1. amorphous phase of In-Ga-Zn-O with 10:1:1 cation stoichiometry, random O atom, defectless: r2SCAN with a full core hole (remark: such values missed their lab check; a learned potential made the glass) highest O K-edge XAS centroid among 56 sites (528–548 eV window, 1 eV broadening, aligned to the experimental peak of ZnO) 538.85 eV, 1-standard-deviation spread in the center of gravity of the O K-edge absorption spectrum over 56 sites 0.24 eV, O K-edge XAS centroid (528–548 eV, 1 eV broadening, calibrated to the measured ZnO peak), averaged over the 5 sites bonded to 2 In and 1 Ga 538.33 eV, O K-edge XAS centroid (528–548 eV, 1 eV broadening, calibrated to the measured ZnO peak), averaged over the 3 sites bonded to 2 In and 1 Zn 538.53 eV, O K-edge NEXAFS centroid position (528 to 548 eV, broadened by 1 eV, energy axis calibrated on the experimental ZnO peak, mean of the 14 absorbing sites with a first coordination shell of 3 In) 538.27 eV, O K-edge XAS centroid (528–548 eV, 1 eV broadening, calibrated to the measured ZnO peak), averaged over the 7 sites bonded to 3 In and 1 Ga 538.44 eV
2. amorphous InGaZnO$_4$ generated with a cooling rate of 3 K/ps, O atom (of those within 4 Å) whose 1s level changes most at an O vacancy (charge +2): r2SCAN with half a core hole (remark: such values missed their lab check; a learned potential made the glass; some sites aren't minima in HSE06; some sites include a lasting rearrangement of the glass) highest O K-edge XAS centroid among 38 sites (528–548 eV window, 1 eV broadening, aligned to the experimental peak of ZnO) 539.43 eV, 1-standard-deviation spread in the center of gravity of the O K-edge absorption spectrum over 38 sites 0.37 eV, O K-edge XAS centroid (528–548 eV, 1 eV broadening, calibrated to the measured ZnO peak), averaged over the 4 sites bonded to 2 In and 2 Ga 539.00 eV, center of gravity of the O K-edge absorption from 528 to 548 eV (mean of the 5 sites coordinated to 2 In, 1 Ga and 1 Zn, with 1 eV broadening, energy scale calibrated to the measured ZnO peak) 538.55 eV, O K-edge NEXAFS centroid position (528 to 548 eV, broadened by 1 eV, energy axis calibrated on the experimental ZnO peak, mean of the 3 absorbing sites with a first coordination shell of 3 In) 538.13 eV, center of gravity of the O K-edge absorption from 528 to 548 eV (mean of the 3 sites coordinated to 1 In, 2 Ga and 1 Zn, with 1 eV broadening, energy scale calibrated to the measured ZnO peak) 538.91 eV